Computed values

Formula, Space group, Functional, ρ × λ (worst axis) [×10⁻¹⁶ Ω m²]
Hf2SbZr, Cmcm, r²SCAN, 71.6